Computed values

| Crystal | Space group | System | Functional | Remark | Result |
|---|---|---|---|---|---|
| cubic molybdenum | #229 | pair of substitutional Al and S atoms on the Mo sublattice, 108-site supercell | DFT (r2SCAN) | this method missed its lab check on indium's pairs in Cu and Ag; may not be converged with the k-mesh | binding energy Eb in the most energetically favorable arrangement identified (positive values indicate attraction) 0.032 eV |
| Ru | P63/mmc | C-H pair (interstitial C and interstitial H), 96-site supercell | PBEsol on rescaled r2SCAN geometries | not checked against measurements | binding energy Eb in the most energetically favorable arrangement identified (positive values indicate attraction) 0.012 eV |
| cubic copper | #225 | pair of substitutional Co and Ti atoms on the Cu sublattice, 108-site supercell | DFT (r2SCAN) | this method missed its lab check on indium's pairs in Cu and Ag; the functionals find different magnetic states; a lower filling of the d orbitals may be missing | binding energy Eb in the most energetically favorable arrangement identified (positive values indicate attraction) 0.158 eV |
| cubic aluminum | #225 | pair of off-center substitutional F atoms on Al sites, 108-site supercell, 2.28 Å apart, on lattice sites 4.88 Å apart, sharing 2 host neighbours, each F beside 3 Al | PBEsol on rescaled r2SCAN geometries | the same calculation in r2SCAN missed its lab check on indium's pairs in Cu and Ag; may include binding to the vacancy beside F; the interaction reaches far, so further shells and periodic images may matter | Eb (positive if bound) 0.314 eV |